First-principles data

- PdZnF6 (R-3): r2SCAN meta-GGA unit cell dimension a 4.954 Å, length of lattice vector c 13.65 Å, D_calc 4.909 g/cm³, ⟨d_NN⟩ 1.932 Å [expt.: a = 4.95, c = 13.69 Å (LiSbF6 type), density 4.9 g/cm³ (LiSbF6 type, X-ray)]
- LaCuO3 (R-3c): r2SCAN meta-GGA unit cell dimension a 5.487 Å, length of lattice vector c 13.18 Å, D_calc 7.263 g/cm³, ⟨d_NN⟩ 2.052 Å [expt.: a = 5.499, c = 13.217 Å (trigonal)]